Simulation summary

Formula & Space group & Case & Method & Remark & ΔE_f [eV] \\
\hline
GeSi3 & Pmm2, no. 25 & neutral Ge-on-Si antisite (Ge_Si) (next to 1 Ge and 3 Si), 32-atom supercell, Ge-rich conditions & optB86b-vdW & doubtful: it includes the strain energy of another functional's geometry & 0.1 \\
Ni5GeAs & P4/mmm, no. 123 & neutral Ni vacancy (V_Ni) (10-fold site), relative to the pure elements, supercell of 28 atoms & MACE-MPA-0 (machine-learned potential) & - & 0.6 \\
Ga2In4P3Sb3 & C2, no. 5 & neutral Ga-on-P antisite (Ga_P) (next to 1 Ga and 3 In), relative to the pure elements, supercell of 24 atoms & MACE-MPA-0 (machine-learned potential) & - & 1.0 \\
AgPt2Se4 & P2/m, no. 10 & neutral Pt vacancy (V_Pt) (site 2 of 3), relative to the pure elements, supercell of 28 atoms & DFT-PBEsol & - & 1.8 \\
Hf2Pd & Fd-3m & neutral Pd interstitial, 24-atom cell, Hf-rich & SOGGA & doubtful: it includes the strain energy of another functional's geometry & 1.2 \\
BiInTi6 & Pm-3, no. 200 & neutral In vacancy (V_In), relative to the pure elements, supercell of 32 atoms & vdW-DF-cx & doubtful: it includes the strain energy of another functional's geometry & 4.0 \\
Ge8SSe2Te5 & Pm, no. 6 & neutral S-on-Se antisite (S_Se) (6-fold site), relative to the pure elements, supercell of 32 atoms & DFT-HSE06 & - & 0.1 \\
ZnCd3SSe3 & Amm2, no. 38 & neutral Se vacancy (V_Se) (next to 3 Cd and 1 Zn), relative to the pure elements, supercell of 32 atoms & r2SCAN+D3(BJ)-ATM & - & 2.9 \\
GaTi3 & Pm-3n, no. 223 & neutral Ti-on-Ga antisite (Ti_Ga), 32-atom supercell, Ti-rich conditions & DFT-HSE06 & doubtful: it includes the strain energy of another functional's geometry & 0.6 \\
V3TiC2P2 & P3m1, no. 156 & neutral N interstitial (N_i), relative to the pure elements, supercell of 32 atoms & DFT-PBEsol & - & 2.0 \\
ZrHf4N4 & I4/m, no. 87 & neutral Hf-on-Zr antisite (Hf_Zr), relative to the pure elements, supercell of 36 atoms & DFT-r2SCAN & - & 0.3 \\
Rh4Ru & C2/m, no. 12 & neutral Rh vacancy (V_Rh), 30-atom supercell, Rh-rich conditions & vdW-DF-C09 & doubtful: it includes the strain energy of another functional's geometry & 2.5 \\
AgPdPtMg & Pmmm, no. 47 & neutral Pd-on-Pt antisite (Pd_Pt), relative to the pure elements, supercell of 32 atoms & r2SCAN+D3(BJ) & - & 0.1 \\
NiPt4Sr2Ge3 & P-4m2, no. 115 & neutral Sr self-interstitial (Sr_i), relative to the pure elements, supercell of 30 atoms & BEEF-vdW & doubtful: it includes the strain energy of another functional's geometry & 2.5 \\
TaMnCa2O6 & P21/m, no. 11 & neutral Ta vacancy (V_Ta), relative to the pure elements, supercell of 40 atoms & DFT-r2SCAN & - & 11.0 \\
Al2Ge2O7 & P21/m, no. 11 & neutral Ge vacancy (V_Ge) (site 1 of 2), relative to the pure elements, supercell of 44 atoms & MS-B86bl & doubtful: it includes the strain energy of another functional's geometry & 8.0 \\
In2CuPd5 & Pbam, no. 55 & neutral N interstitial (N_i), relative to the pure elements, supercell of 32 atoms & optB88-vdW & doubtful: it includes the strain energy of another functional's geometry & 2.0 \\
Ag2Al & P-62m & neutral Al vacancy (site 1 of 2), 27-atom cell, Al-rich & DFT-HSE06 & doubtful: it includes the strain energy of another functional's geometry & 0.3 \\
PtSnTaS6 & - & neutral S vacancy (V_S) (next to 1 Ta) in a sheet, relative to the pure elements, supercell of 27 atoms & PET-MAD-S 1.6 (machine-learned potential) & - & 2.0 \\
SnPdS4 & C2/m, no. 12 & neutral S self-interstitial (S_i), relative to the pure elements, supercell of 36 atoms & rVV10 & - & 1.4 \\
Ga4ZnBa2Si3 & P-4m2, no. 115 & neutral Si vacancy (V_Si) (4-fold site), relative to the pure elements, supercell of 30 atoms & DFT-PBEsol & - & 0.1 \\
BaCaMnTe3 & Cmcm & neutral Mn-on-Te antisite (6-fold site), 36-atom cell, from the pure elements & DFT-HSE06 & not the ground state & 5.7 \\
CoFeSi & P-62m, no. 189 & neutral Fe-on-Co antisite (Fe_Co), relative to the pure elements, supercell of 27 atoms & r2SCAN+rVV10 & doubtful: it includes the strain energy of another functional's geometry & 0.2 \\
GeSi2C3 & Cm, no. 8 & neutral C vacancy (V_C) (site 3 of 3), relative to the pure elements, supercell of 54 atoms & DFT-PBEsol & - & 2.1 \\